Simulation summary

[r²SCAN+rVV10] a 5-atom Zn cluster on α-cristobalite SiO2(101) with 4.9 F per nm², lowest form found, unreacted with the surface (remark: this method missed its lab check; a larger cell may hold a lower, longer shape): binding energy per atom against isolated adatoms (positive if bound) = 0.30 eV, energy to detach one atom as an isolated adatom = 0.33 eV, energy per atom relative to the bulk metal = 1.24 eV, binding energy per atom against free atoms (positive if bound) = 0.44 eV, energy to split into adsorbed clusters of 3 and 2 atoms = 1.05 eV
[DFT-r2SCAN] monoclinic HfO2 (P2_1/c, monoclinic), complex of La replacing Hf and Ta replacing Hf, energetically preferred configuration in each charge state (remark: not checked against measurements): relaxation volume (charge 0) = 10.3 Å³, slope of the formation energy with tensile biaxial strain in the (001) plane (charge 0) = -195 meV/%, slope of the formation energy with tensile strain under uniaxial stress along [100] (charge 0) = -65 meV/%
[harmonic transition-state theory on RPBE//rev-vdW-DF2] conversion of adsorbed RuCl2(CO)3 and adsorbed hydrogen into adsorbed RuCl(CO)3 and adsorbed HCl on Al/Ru-terminated RuAl(110) (remark: the barrier may be too low, as DFT didn't follow the whole path; the saddle is mainly another motion than the bond's breaking): log10 of the forward rate constant in s⁻¹ (200 °C, per site at unit coverages) = -0.1, log10 of the forward rate constant in s⁻¹ (300 °C, per site at unit coverages) = 2.4, log10 of the forward rate constant in s⁻¹ (400 °C, per site at unit coverages) = 4.2, log10 of the backward rate constant in s⁻¹ (300 °C, per site at unit coverages) = 10.5
[RPBE] isolated nickel adatom on a two-layer pseudomorphic nickel film on the (0001) surface of ruthenium (remark: not checked against measurements; it's partly embedded in the top layer; the added element's arrangement is assumed): hopping diffusion barrier in the easiest direction = 0.354 eV, barrier for exchange with a surface atom = 0.139 eV